DFT results

When the zirconium cobalt germanide Zr4Co7Ge6 [Im-3m] is calculated with GGA-PBE, the DOS within ~0.4 eV of EF is 0.537 states/eV per atom.